Simulation summary

- orthorhombic HfO₂ (hafnium oxide) [Pbcn, orthorhombic], ion: H, by: interstitial, directions: 3: HSE06 (on a learned potential's structures, which DFT didn't relax again where its forces were small, with any size correction from that potential's own relaxations, and in HSE06's lattice) E_m (H_i, 3D, HSE06) 1.001 eV
- triclinic NaPO₃ (sodium metaphosphate) [P1̄, triclinic], ion: H, by: interstitial, directions: 3: a search for hops corrected in HSE06 (with a learned potential, which alone relaxed some or all structures) (remark: here with no correction for the supercell's size) E_m (H_i, 3D, HSE06) 0.581 eV
- monoclinic K₂Ca₆Si₄O₁₅ [P2/c, monoclinic]: a search for hops corrected in HSE06 (with a learned potential, which alone relaxed some or all structures) (remark: here with no correction for the supercell's size) E_m (H_i, 3D, HSE06) 1.708 eV
- scheelite calcium tungstate: HSE06 (on a learned potential's structures, which DFT didn't relax again where its forces were small, with any size correction from that potential's own relaxations, and in HSE06's lattice) E_m (H_i, 3D, HSE06) 0.526 eV
- magnesium aluminate spinel [Fd3̄m, cubic]: a search for hops corrected in HSE06 (with a learned potential, which alone relaxed some or all structures) E_m (H_i, 3D, HSE06) 0.299 eV
- orthorhombic GdGaO₃ (gadolinium orthogallate) [Pnma, orthorhombic]: a search for hops corrected in HSE06 (with a learned potential, which alone relaxed some or all structures) E_m (H_i, 3D, HSE06) 0.565 eV
- alpha-Zn3(PO4)2 [C2/c]: HSE06 (on a learned potential's structures, which DFT didn't relax again where its forces were small, with any size correction from that potential's own relaxations, and in HSE06's lattice) (remark: here with no correction for the supercell's size) E_m (H_i, 3D, HSE06) 0.845 eV
- MgHfO3 [R3c]: HSE06 (on a learned potential's structures, which DFT didn't relax again where its forces were small, with any size correction from that potential's own relaxations, and in HSE06's lattice) E_m (H_i, 3D, HSE06) 0.757 eV